Computed values

* LaNi4In6 intermetallic (I-42m): HSE06 computed band gap 0.0 eV
* Li3AlCu12 intermetallic (Im-3m): SevenNet-l3i5 (machine-learned potential) polycrystalline transverse sound velocity 2.187 km/s, elastic-constant Debye temperature TD 319.0 K